formula & symmetry & case & theory & remark & E$_{surf}$ [J/m2] \\
\hline
CoPt$_{5}$Ni$_{4}$ intermetallic & P4/mmm & (110) slab, film thickness 5.7 Å & EAM (force field) & - & 2.49 \\
SrBeSbH & P3m1 & (11-20) surface, 4.2 Å film & HSE & - & 0.71 \\
Cd3Hg2S4Te & Imm2 & (010) surface, 8.5 Å film & PET-OMat-S (machine-learned potential) & - & 0.21 \\
titanium niobium carbide (TiNbC$_{2}$) & P4/mmm & (110) slab, film thickness 6.6 Å & GGA-PBEsol & - & 1.70 \\
LaGaAl$_{3}$ intermetallic & I4mm & (100) slab, film thickness 6.4 Å & WC & doubtful: it includes the strain energy of another functional's geometry & 1.05 \\
SrMgAgSn$_{2}$ intermetallic & I-4m2 & (100) slab, film thickness 6.9 Å & r2SCAN+D3(BJ) & - & 1.02 \\
titanium germanide (Ti$_{2}$Ge) & P-62m & (10-10) slab, film thickness 17.9 Å & LDA & doubtful: it includes the strain energy of another functional's geometry & 2.55 \\
RhPt$_{4}$Al$_{5}$ intermetallic & P4/m & (110) slab, film thickness 4.8 Å & HSE & doubtful: it includes the strain energy of another functional's geometry & 1.82 \\
BiSO & I4/mmm & (100) slab, film thickness 7.8 Å & GGA-PBEsol & - & 0.54 \\
potassium tin telluride (K$_{2}$Sn$_{3}$Te$_{5}$) & C2/m & (100) slab, film thickness 13.6 Å & BEEF-vdW & doubtful: it includes the strain energy of another functional's geometry & 0.18 \\
PbTe3 & P4/nmm & (100) surface, 11.2 Å film & optPBE-vdW & - & 0.37 \\
IrCo$_{2}$Cu$_{2}$Al$_{5}$ intermetallic & C2/m & (010) slab, film thickness 8.0 Å & MS1 & doubtful: it includes the strain energy of another functional's geometry & 1.90 \\
Y$_{5}$SiSe$_{4}$ & I4/m & (100) slab, film thickness 13.6 Å & LDA & doubtful: it includes the strain energy of another functional's geometry & 1.19 \\
La$_{3}$GeS$_{2}$ & Immm & (001) slab, film thickness 6.3 Å & r2SCAN+SOC & - & 0.93 \\
NbAsO5 & P4/n & (100) surface, 16.5 Å film & GGA-PBEsol & - & 1.06 \\
Ti$_{6}$CSb$_{2}$ & Fm-3m & (111) slab, film thickness 4.8 Å & HSE & doubtful: it includes the strain energy of another functional's geometry & 1.45 \\